TmYAg₂Te₄ (space group #35) | r2SCAN+rVV10 shifted to the HSE06 gap (remark: 4f levels left out) | calculated onset above band gap 0.53 eV | onset of direct absorption at 10 per μm 2.54 eV | direct absorption at 589 nm 2.4 per μm | efficiency of an ideal solar cell 0.5 μm thick by direct absorption 18.7 %
Cs₃Ca₂InCl₉ (space group #164) | r2SCAN+rVV10 shifted to the HSE06 gap | calculated onset above band gap 0.15 eV | onset of direct absorption at 10 per μm 4.30 eV | direct absorption at 589 nm 0.00 per μm | efficiency of an ideal solar cell 0.5 μm thick by direct absorption 2.0 %
Sr₃AcV₂O₈ (space group #5) | r2SCAN+U shifted to the HSE06 gap | calculated onset above band gap 0.25 eV | onset of direct absorption at 10 per μm 1.88 eV | direct absorption at 589 nm 17 per μm | efficiency of an ideal solar cell 0.5 μm thick by direct absorption 20.4 %
BaCaBiI (space group #166) | r2SCAN+rVV10 shifted to the HSE06 gap | calculated onset above band gap 0.17 eV | onset of direct absorption at 10 per μm 2.70 eV | direct absorption at 589 nm 0.00 per μm | efficiency of an ideal solar cell 0.5 μm thick by direct absorption 12.0 %
Na₂ReO₃ (space group #193) | r2SCAN shifted to the HSE06 gap | calculated onset above band gap 0.41 eV | onset of direct absorption at 10 per μm 3.40 eV | direct absorption at 589 nm 0.00 per μm | efficiency of an ideal solar cell 0.5 μm thick by direct absorption 1.9 %
Cu₂ZnO₄ (space group #57) | r2SCAN shifted to the HSE06 gap | calculated onset above band gap 0.36 eV | onset of direct absorption at 10 per μm 2.24 eV | direct absorption at 589 nm 1.8 per μm | efficiency of an ideal solar cell 0.5 μm thick by direct absorption 19.2 %
MnTiCl6 (space group P-31m) | r2SCAN+U+rVV10 shifted to the HSE06 gap | calculated onset above band gap 0.05 eV | onset of direct absorption at 10 per μm 2.82 eV | direct absorption at 589 nm 0.00 per μm | efficiency of an ideal solar cell 0.5 μm thick by direct absorption 9.3 %
TlS₂O₆F₂ (space group #147) | r2SCAN+rVV10 shifted to the HSE06 gap | calculated onset above band gap 0.03 eV | onset of direct absorption at 10 per μm 2.77 eV | direct absorption at 589 nm 0.00 per μm | efficiency of an ideal solar cell 0.5 μm thick by direct absorption 6.8 %
Na2TlIrCl8 (space group P2/m) | r2SCAN+rVV10 shifted to the HSE06 gap | calculated onset above band gap 0.15 eV | onset of direct absorption at 10 per μm 2.69 eV | direct absorption at 589 nm 3.4 per μm | efficiency of an ideal solar cell 0.5 μm thick by direct absorption 21.6 %
Na₂CdCoO₄ (space group #82) | r2SCAN+U shifted to the HSE06 gap | calculated onset above band gap 0.09 eV | onset of direct absorption at 10 per μm 2.84 eV | direct absorption at 589 nm 0.00 per μm | efficiency of an ideal solar cell 0.5 μm thick by direct absorption 10.6 %
Cs3AuGe4 (space group Pmmn) | r2SCAN shifted to the HSE06 gap | calculated onset above band gap 0.11 eV | onset of direct absorption at 10 per μm 1.56 eV | efficiency of an ideal solar cell 0.5 μm thick by direct absorption 29.5 %
2H-copper indium oxide | r2SCAN shifted to the HSE06 gap | calculated onset above band gap 1.46 eV | onset of direct absorption at 10 per μm 4.79 eV | direct absorption at 589 nm 0.00 per μm | efficiency of an ideal solar cell 0.5 μm thick by direct absorption 2.5 %
Al₂BiSb (space group #122) | r2SCAN+rVV10 shifted to the HSE06 gap | calculated onset above band gap 0.07 eV | onset of direct absorption at 10 per μm 2.25 eV | direct absorption at 589 nm 5.5 per μm | efficiency of an ideal solar cell 0.5 μm thick by direct absorption 29.5 %
Ba₂PaScAs₄ (space group #10) | r2SCAN shifted to the HSE06 gap + spin-orbit coupling | calculated onset above band gap 0.24 eV | onset of direct absorption at 10 per μm 1.32 eV | direct absorption at 589 nm 33 per μm | efficiency of an ideal solar cell 0.5 μm thick by direct absorption 8.3 %
Fr₂PtPo₂ (space group #71) | r2SCAN shifted to the HSE06 gap + spin-orbit coupling | calculated onset above band gap 0.41 eV | onset of direct absorption at 10 per μm 1.70 eV | direct absorption at 589 nm 19 per μm | efficiency of an ideal solar cell 0.5 μm thick by direct absorption 20.7 %
BaHoFe₄O₇ (space group #1) | r2SCAN+U shifted to the HSE06 gap (remark: 4f levels left out) | calculated onset above band gap 0.29 eV | onset of direct absorption at 10 per μm 2.30 eV | direct absorption at 589 nm 0.00 per μm | efficiency of an ideal solar cell 0.5 μm thick by direct absorption 14.0 %
RaErAgTe3 (space group Cmcm) | r2SCAN+rVV10 shifted to the HSE06 gap (remark: 4f levels left out) | calculated onset above band gap 0.71 eV | onset of direct absorption at 10 per μm 3.03 eV | direct absorption at 589 nm 1.0 per μm | efficiency of an ideal solar cell 0.5 μm thick by direct absorption 15.8 %
NaSn₂SbBr₈ (space group #10) | r2SCAN+rVV10 shifted to the HSE06 gap | calculated onset above band gap 0.52 eV | onset of direct absorption at 10 per μm 2.65 eV | direct absorption at 589 nm 0.00 per μm | efficiency of an ideal solar cell 0.5 μm thick by direct absorption 8.9 %
C₄H₁₄Br₄N₂Pb (space group #2) | r2SCAN shifted to the HSE06 gap + spin-orbit coupling | calculated onset above band gap 0.00 eV | onset of direct absorption at 10 per μm 3.43 eV | direct absorption at 589 nm 0.00 per μm | efficiency of an ideal solar cell 0.5 μm thick by direct absorption 12.4 %
Sr₂MgAsP (space group #36) | r2SCAN+rVV10 shifted to the HSE06 gap | calculated onset above band gap 0.18 eV | onset of direct absorption at 10 per μm 2.76 eV | direct absorption at 589 nm 1.3 per μm | efficiency of an ideal solar cell 0.5 μm thick by direct absorption 19.4 %
MgCoCrS₄ (space group #74) | r2SCAN shifted to the HSE06 gap | calculated onset above band gap 0.24 eV | onset of direct absorption at 10 per μm 2.51 eV | direct absorption at 589 nm 0.62 per μm | efficiency of an ideal solar cell 0.5 μm thick by direct absorption 18.1 %
Ag₂Sc₂HfS₆ (space group #162) | r2SCAN shifted to the HSE06 gap | calculated onset above band gap 0.46 eV | onset of direct absorption at 10 per μm 2.42 eV | direct absorption at 589 nm 0.00 per μm | efficiency of an ideal solar cell 0.5 μm thick by direct absorption 12.4 %
LiTiO₂ (space group #70) | r2SCAN+U shifted to the HSE06 gap | calculated onset above band gap 0.65 eV | onset of direct absorption at 10 per μm 1.93 eV | direct absorption at 589 nm 19 per μm | efficiency of an ideal solar cell 0.5 μm thick by direct absorption 17.2 %
RaCe₂MnS₅ (space group #140) | r2SCAN shifted to the HSE06 gap | calculated onset above band gap 0.18 eV | onset of direct absorption at 10 per μm 3.98 eV | direct absorption at 589 nm 0.00 per μm | efficiency of an ideal solar cell 0.5 μm thick by direct absorption 13.0 %
NpS2I2 (space group C2/m) | r2SCAN+rVV10 shifted to the HSE06 gap | calculated onset above band gap 0.08 eV | onset of direct absorption at 10 per μm 2.38 eV | direct absorption at 589 nm 0.78 per μm | efficiency of an ideal solar cell 0.5 μm thick by direct absorption 20.0 %
CsFe₂Cl₆ (space group #5) | r2SCAN+U+rVV10 shifted to the HSE06 gap | calculated onset above band gap 0.87 eV | onset of direct absorption at 10 per μm 3.10 eV | direct absorption at 589 nm 0.14 per μm | efficiency of an ideal solar cell 0.5 μm thick by direct absorption 9.1 %
CsCuS₃ (space group #15) | r2SCAN+rVV10 shifted to the HSE06 gap | calculated onset above band gap 0.28 eV | onset of direct absorption at 10 per μm 2.66 eV | direct absorption at 589 nm 0.30 per μm | efficiency of an ideal solar cell 0.5 μm thick by direct absorption 16.5 %
CeNiPuO6 (space group P-31c) | r2SCAN+U shifted to the HSE06 gap | calculated onset above band gap 0.05 eV | onset of direct absorption at 10 per μm 2.99 eV | direct absorption at 589 nm 0.00 per μm | efficiency of an ideal solar cell 0.5 μm thick by direct absorption 13.5 %
Ag₂CrO₅ (space group #15) | r2SCAN shifted to the HSE06 gap | calculated onset above band gap 0.05 eV | onset of direct absorption at 10 per μm 0.85 eV | direct absorption at 589 nm 23 per μm | efficiency of an ideal solar cell 0.5 μm thick by direct absorption 24.8 %
Tl3Ac3US8 (space group R-3m) | r2SCAN+rVV10 shifted to the HSE06 gap | calculated onset above band gap 0.36 eV | onset of direct absorption at 10 per μm 4.86 eV | direct absorption at 589 nm 0.00 per μm | efficiency of an ideal solar cell 0.5 μm thick by direct absorption 4.8 %
KTm₂Cu₃Se₅ (space group #63) | r2SCAN shifted to the HSE06 gap (remark: 4f levels left out) | calculated onset above band gap 0.45 eV | onset of direct absorption at 10 per μm 2.86 eV | direct absorption at 589 nm 0.00 per μm | efficiency of an ideal solar cell 0.5 μm thick by direct absorption 11.6 %
Rb₂Sn₂BiAs (space group #156) | r2SCAN+rVV10 shifted to the HSE06 gap | calculated onset above band gap 0.17 eV | onset of direct absorption at 10 per μm 1.66 eV | direct absorption at 589 nm 25 per μm | efficiency of an ideal solar cell 0.5 μm thick by direct absorption 3.5 %